Calculations on HfSiGe2O8 in Cmmm with GGA-PBEsol yield a hole effective mass (harmonic mean over directions) of 1.729 m₀, a G_VRH of 131.5 GPa, an aggregate Young's modulus Y (VRH) of 332.1 GPa, a VRH Poisson's ratio of 0.263 and an aggregate compressional wave velocity V_P of 7.755 km s⁻¹.

Calculations on InBiPb2S5 in Cmc21, #36 with r2SCAN+rVV10 yield a hole effective mass (harmonic mean over directions) of 0.516 m₀.

With r²SCAN, we obtain for MgAg2SnS4 in P-42m a hole effective mass (harmonic mean over directions) of 0.483 m₀.

Calculations on Ca2SnGeS4 in P2/m with LDA yield a hole effective mass (harmonic mean over directions) of 0.361 m₀, a G_VRH of 41.01 GPa, an aggregate Young's modulus Y (VRH) of 102.4 GPa, a VRH Poisson's ratio of 0.248 and an aggregate compressional wave velocity V_P of 5.672 km s⁻¹.